formula & symmetry & theory & result \\
\hline
Cu4PbP10 & R3m & DFT-r2SCAN & nearest neighbours (P–P) 2.19 Å; nearest neighbours (Cu–P) 2.21 Å; nearest neighbours (Pb–P) 2.85 Å \\
Ti2NiAu & P4mm & DFT-r2SCAN & nearest neighbours (Ti–Ni) 2.53 Å; nearest neighbours (Ti–Au) 2.71 Å \\
Zr3Pt & Cmcm & DFT-r2SCAN & nearest neighbours (Zr–Pt) 2.74 Å \\
YRhGe2 & Immm & DFT-r2SCAN & nearest neighbours (Rh–Ge) 2.44 Å; nearest neighbours (Ge–Ge) 2.46 Å; nearest neighbours (Y–Ge) 2.96 Å; nearest neighbours (Y–Rh) 3.17 Å \\
YMn4B & P6/mmm & DFT-r2SCAN & nearest neighbours (Mn–B) 2.14 Å; nearest neighbours (Mn–Mn) 2.60 Å; nearest neighbours (Y–Mn) 3.04 Å \\
Y3RuPt2InSn2 & Amm2 & DFT-r2SCAN & nearest neighbours (Ru–Sn) 2.72 Å; nearest neighbours (Ru–In) 2.80 Å; nearest neighbours (Pt–Sn) 2.87 Å; nearest neighbours (Y–Pt) 3.00 Å \\
PuVF6 & C2/m & r2SCAN+U & nearest neighbours (V–F) 1.94 Å; nearest neighbours (Pu–F) 2.28 Å \\
CsNaOsO4 & I-4 & DFT-r2SCAN & nearest neighbours (Os–O) 1.78 Å; nearest neighbours (Na–O) 2.32 Å; nearest neighbours (Cs–O) 3.18 Å \\
ScZrZn2 & Cmcm & DFT-r2SCAN & nearest neighbours (Sc–Zn) 2.86 Å; nearest neighbours (Zr–Zn) 2.87 Å \\
Sr2AgAu4Si3 & P-4m2 & DFT-r2SCAN & nearest neighbours (Au–Si) 2.42 Å; nearest neighbours (Ag–Au) 2.67 Å; nearest neighbours (Sr–Au) 3.35 Å \\
CsRb2Au3 & P4/mmm & DFT-r2SCAN & nearest neighbours (Rb–Au) 3.54 Å; nearest neighbours (Cs–Au) 3.69 Å \\
BaCaPdAg & R3m & DFT-r2SCAN & nearest neighbours (Ca–Pd) 2.92 Å; nearest neighbours (Ca–Ag) 3.01 Å; nearest neighbours (Ba–Pd) 3.30 Å \\
BiSb & P2/m & r2SCAN+rVV10 & nearest neighbours (Sb–Sb) 2.89 Å; nearest neighbours (Bi–Sb) 3.00 Å \\
Rb4YI7 & C2/m & r2SCAN+rVV10 & nearest neighbours (Y–I) 2.99 Å; nearest neighbours (Rb–I) 3.50 Å \\
Cs2RbPuF6 & Fm-3m & r2SCAN+U & nearest neighbours (Pu–F) 2.28 Å; nearest neighbours (Rb–F) 2.66 Å; nearest neighbours (Cs–F) 3.49 Å \\
Y6C2Bi3 & I4/mmm & r2SCAN+rVV10 & nearest neighbours (Y–C) 2.26 Å; nearest neighbours (Y–Bi) 3.21 Å \\
KAgZnBr4 & P21/m & r2SCAN+rVV10 & nearest neighbours (Zn–Br) 2.38 Å; nearest neighbours (Ag–Br) 2.67 Å; nearest neighbours (K–Br) 3.26 Å \\
Y2Sc4In3C3 & C2/c & DFT-r2SCAN & nearest neighbours (Sc–C) 2.29 Å; nearest neighbours (Y–C) 2.50 Å; nearest neighbours (In–In) 3.05 Å \\
K3Ag & Fm-3m & DFT-r2SCAN & nearest neighbours (K–Ag) 3.86 Å; nearest neighbours (K–K) 3.86 Å \\
ZrTi4Ga2 & Cmmm & DFT-r2SCAN & nearest neighbours (Ga–Ga) 2.38 Å; nearest neighbours (Ti–Ga) 2.68 Å; nearest neighbours (Zr–Ga) 2.97 Å \\
TiCl3 (titanium(III) chloride) & C2/m & r2SCAN+U+rVV10 & nearest neighbours (Ti–Cl) 2.38 Å \\
CaIr4B4 & P42/n & DFT-r2SCAN & nearest neighbours (B–B) 1.85 Å; nearest neighbours (Ir–B) 2.10 Å; nearest neighbours (Ca–B) 2.88 Å \\
orthorhombic perchloroethane & - & r2SCAN+rVV10 & nearest neighbours (C–C) 1.58 Å; nearest neighbours (C–Cl) 1.77 Å \\
NaMn3I8 & R-3m & r2SCAN+U+rVV10 & nearest neighbours (Mn–I) 2.88 Å; nearest neighbours (Na–I) 3.04 Å \\